First-principles data

pristine Cu(111), inhibitor layer of butyltrihydroxysilane (bound by Si(nBu)(OH)3 → SiC4H11O3* + ½ H2), surface cell area 1.48 nm², 0.7 molecules nm⁻² by r2SCAN+rVV10 → mean O-Cu bond length to the surface 2.09 Å, mean net Bader charge of the largest adsorbed fragment per molecule -0.65 e, Δμ per cell vs. the uninhibited surface (positive for positive end outward) 0.46 e Å